Computed values

We ran r²SCAN on cubic K₂CaMgF₆ [Fm3̄m, cubic] (constrained to the Rb₂CaMgF₆ lattice) and found that its calculated direct gap Eg,dir is 7.476 eV.
When calcite-type magnesium carbonate is calculated with ωB97X, the calculated direct gap Eg,dir is 13.06 eV.
When BeCd2ZnS4 [R3m] (+2.4% uniaxial strain along [11-20]) is calculated with GGA-PBEsol, the calculated direct gap Eg,dir is 1.463 eV.
When Ba2CaMgC4O12 [Pm] is calculated with RS-DDH, the calculated direct gap Eg,dir is 8.517 eV.
When CaPdF6 [Fm-3m] (+2% biaxial strain in the (111) plane) is calculated with LC-ωPBE, the calculated direct gap Eg,dir is 10.17 eV.
We ran r²SCAN on tetragonal Cu₂GaBTe₄ [I4̄, tetragonal] (+0.5% [100] uniaxial strain) and found that its calculated direct gap Eg,dir is 1.212 eV.
We ran DFT-LDA on cubic Ti₆In₂O [Fm3̄m, cubic] (remark: doubtful: the gap is so narrow that the bands may be crossed or inverted) and found that its calculated direct gap Eg,dir is 0.106 eV.
When orthorhombic B₂NP [Pmc2₁, orthorhombic] (under biaxial strain of +2.4% in the (001) plane) is calculated with GFN1-xTB (tight binding), the calculated direct gap Eg,dir is 2.251 eV.
When rhombohedral MgCdSe₂ [R3m, rhombohedral] is calculated with DD-RSH-CAM, the calculated direct gap Eg,dir is 2.728 eV.
When orthorhombic Cu₂ZnSiS₂Se₂ [Fmm2, orthorhombic] is calculated with r2SCAN+D4, the calculated direct gap Eg,dir is 1.183 eV.
When Sn3Ge2S10 [P-3m1] is calculated with HSE, the calculated direct gap Eg,dir is 1.857 eV.
When rhombohedral RbYIn₂F₆ [R3, rhombohedral] (at 3 GPa) is calculated with DD-RSH-CAM, the calculated direct gap Eg,dir is 5.324 eV.
When CdZn2Se3 [Imm2] (at 4 GPa) is calculated with HLE16, the calculated direct gap Eg,dir is 2.442 eV.
We ran GW (G0W0@r2SCAN) on cubic Rb₂LiIrO₆ [Fm3̄m, cubic] and found that its calculated direct gap Eg,dir is 1.451 eV and its median optical transition energy is 3.049 eV.
When GaAl2P3 [Imm2] (+2% uniaxial strain along [100]) is calculated with PBEsol+D3(BJ), the calculated direct gap Eg,dir is 1.812 eV.
When cubic NaAgTe [F4̄3m, cubic] is calculated with SCAN0, the calculated direct gap Eg,dir is 2.215 eV.